Formula & Space group & Method & Elastic stiffness c13 [GPa] & Elastic stiffness c33 [GPa] & Elastic stiffness c44 [GPa] & Poisson's ratio νH in the Hill approximation & Isotropic aggregate VP [km s⁻¹] & Polycrystalline transverse sound velocity [km s⁻¹] \\
\hline
CV2 & P-3m1, No. 164 & DFT-PBEsol & 111.4 & 472.9 & 53.60 & 0.320 & 7.845 & 4.040 \\